Computed values

compound & symmetry & system & expt. & theory & remark & result \\
\hline
ScPt2In & - & (110) film, about 9 Å thick, with Al for the outermost In & - & HSE06 & - & calculated band-gap energy 0.00 eV \\
Bi2Te3 & R3m & sheet, 3 layers & bulk Bi2Te3 (R-3m): smallest direct gap 0.18 eV & GW (G₀W₀@r2SCAN) & - & calculated minimum direct energy gap 0.906 eV \\
Sn$_2$V(0001) surface & #181 & 12.1-Å-thick slab & - & r2SCAN & doubtful & N(E) within ~0.2 eV of E$_F$ 0.542 states/eV per atom; spin polarization around the Fermi energy -13.69 %; largest single-site spin moment (m$_{max}$) 2.722 μB \\
AlBa$_2$SiP(010) surface & #11 & 17.3-Å-thick slab & - & r2SCAN & - & electron affinity χ 2.60 eV \\